Simulation summary

Formula, Symmetry, Theory, Computed lowest direct bandgap [eV], Computed Eg (with SOC) [eV]
orthorhombic SiSe, "Cmc21, orthorhombic", hybrid DFT (HSE06), 1.37, 1.26